Computed values

According to vdW-DF3-opt2, the (11-20) Ba2SrAg surface [R3m, no. 160] (t_film = 9.0 Å) has a D(E) averaged from about 0.2 eV below to about 0.2 eV above E_F of 1.438 states/eV per atom.